Computed values

crystal & method & remark & closest Si separation at the diffusion saddle point (lowest-barrier hop) [Å] & transition-state height above the clean surface's topmost atom, for the lowest-barrier hop [Å] & Bader charge at the transition state for the most favourable hop [e] & magnitude of the adatom's Hirshfeld spin moment at the transition state of the lowest-barrier hop [μB] \\
\hline
adsorbed S monomer on the clean (0001) surface of beta-Si$_{3}$N$_{4}$ & r²SCAN+rVV10 & the surface is metastable, as it has a lower form & 2.23 & 0.75 & -0.43 & 0.00 \\